| Crystal | Case | Method | Remark | Result |
|---|---|---|---|---|
| SnSSe (S-Sn-Se from the top) on ZrS2 in the AbC BcA stacking | sites lettered from the bottom, anions in capitals, strained to a common lattice | optB86b-vdW | not checked against measurements | absolute VBM position (referenced to the vacuum above) -6.308 eV; conduction band edge E_c relative to the vacuum level on the upper side -5.825 eV |
| a bilayer of GaSe-type GaInS2 (S-In-Ga-S from the bottom) on SnSe2 in AbC AbbA stacking | sites lettered from the bottom, anions in capitals, strained to a common lattice | HSE06 on r2SCAN+rVV10 geometries | not checked against measurements | valence band edge position E_V relative to E_vac above the slab (at 0.22 of the path from Γ to M) -6.044 eV; VBM weight on layer 1 from the bottom 100 %; VBM weight on layer 2 from the bottom 0.00 %; conduction band minimum at M relative to the top vacuum level -4.642 eV; contribution of layer 1 from the bottom to the conduction band minimum 97 %; contribution of layer 2 from the bottom to the conduction band minimum 3 % |